Formula, Space group, Case, experiment, Method, Calculated band gap [eV]
B2NP, P3m1, -, -, GW (G0W0 from PBE), 1.25
HfSb, Pm-3m, on the lattice of HfPb, -, LDA (VWN), 0.00
GeSi2, I-4m2, +0.5% biaxial strain in the (001) plane, -, HSE, 1.04
CaHfO2, R3m, -, -, GGA-PBE, 0.42
Ag4ClI3, P3m1, +2% uniaxial strain along [11-20], -, PBEsol+D3(BJ), 0.98
Ga3In2P5, C2, -, "Ga0.6In0.4P (alloy, F-43m): band gap 1.85 eV (approximate, 30-35 nm film made by In ion implantation into GaP(111) and annealing)", HSE06@PBE, 2.09
WCr2B3, Amm2, -, -, GGA-PBEsol, 0.00
Al2BiLuO6, R3, -, -, GGA-PBEsol, 2.90